the first-order saddle point along the gas-phase oxidative-addition pathway from Pt(CH₂CHCH₂)₂ + CH₃OH to PtH(CH₂CHCH₂)₂(CH₃O) (singlet path) was studied in ωB97X-D3(BJ), where its magnitude of the imaginary frequency equals 1097 cm-1 and its total Hirshfeld charge on the first reactant's atoms equals 0.17 e.

the transition state of the gas-phase protolysis WOClI3 + HI → WOI4 + HCl (singlet path) was studied in ωB97X-D3(BJ), where its magnitude of the imaginary frequency equals 410 cm-1 and its total Hirshfeld charge on the first reactant's atoms equals -0.14 e.

the saddle point for the gas-phase TiCl₂F₂ + HF → TiClF₃ + HCl protonolysis reaction (singlet path) was studied in ωB97X-D3(BJ), where its magnitude of the imaginary frequency equals 547 cm-1 and its total Hirshfeld charge on the first reactant's atoms equals 0.02 e.

the transition state of the gas-phase abstraction Ir(EtCp)(CO)2 + O → Ir(cyclo[C(CH2CH2)CHCHCHCH])(CO)2 + OH (triplet path) was studied in ωB97X-D3(BJ), where its magnitude of the imaginary frequency equals 1748 cm-1, its Ir-O distance (additional bond between the two reactants) equals 2.42 Å, its Ir-O Mayer bond order (additional bond between the two reactants) equals 0.47, its total Hirshfeld charge on the first reactant's atoms equals 0.35 e and its net spin population on the first reactant's atoms equals 1.06.

the transition state of the gas-phase ligand metathesis of WOF₄ with Al(C₂H₅)₃ yielding WO(C₂H₅)F₃ and Al(C₂H₅)₂F (singlet path, step 2 of 2) was studied in ωB97X-D3(BJ), where its magnitude of the imaginary frequency equals 33 cm-1 and its total Hirshfeld charge on the first reactant's atoms equals -0.20 e.

Within ωB97X-D3(BJ), the transition state of the gas-phase oxidative addition Ir(hfac)(CO)2 + SiH2Cl2 → IrH(SiHCl2)(hfac)(CO)2 (singlet path; hfac: hexafluoroacetylacetonate) is found to have a magnitude of the imaginary frequency of 132 cm-1 and a total Hirshfeld charge on the first reactant's atoms of 0.06 e.

Within ωB97X-D3(BJ), the transition state of the gas-phase ligand metathesis of MoH₂Cl₂ with BH₃ yielding MoH₃Cl and BH₂Cl (triplet path) is found to have a magnitude of the imaginary frequency of 333 cm-1, a Mo-B distance (additional bond between the two reactants) of 2.36 Å, a Mo-B Mayer bond order (additional bond between the two reactants) of 0.44, a total Hirshfeld charge on the first reactant's atoms of -0.06 e and a net spin population on the first reactant's atoms of 1.89.

Within ωB97X-D3(BJ), the transition state of the gas-phase silylation Ni(tmeda)Cl2 + SiH4 → Ni(tmeda)(SiH3)Cl + HCl (triplet path; tmeda: tetramethylethylenediamine) is found to have a magnitude of the imaginary frequency of 78 cm-1, a total Hirshfeld charge on the first reactant's atoms of 0.13 e and a net spin population on the first reactant's atoms of 1.88.